Simulation summary

[LDA] LaAu2ZnCd (space group F222, orthorhombic) (remark: doubtful: it includes the strain energy of another functional's geometry): energy of mixing from LaAu2Zn2 and LaAu2Cd2 in the I4/mmm structure = 20.49 meV/atom